Calculated properties

Crystal & System & Method & Migration energy for a nearest-neighbour jump of 5.23 Å [eV] \\
\hline
RbI (rubidium iodide) & vacancy-mediated rubidium self-diffusion, rock-salt, q = -1 & DFT-r2SCAN & 0.59 \\